Compound & Symmetry & Functional & Remark & ΔH$_{mix}$ relative to GaAlPAs (R3m) and GaAlSbAs (R3m) [meV atom⁻¹] \\
\hline
monoclinic Al$_{3}$Ga$_{3}$SbP$_{2}$As$_{3}$ & No. 8 & B1WC & doubtful: it includes the strain energy of another functional's geometry & 1.117 \\
monoclinic Al$_{3}$Ga$_{3}$Sb$_{2}$PAs$_{3}$ & No. 8 & DFT (LDA) & - & -0.834 \\